Calculated properties

CsGeAs in P3m1, no. 156 was studied in r2SCAN+D3(BJ), where its theoretical smallest direct gap equals 0.537 eV.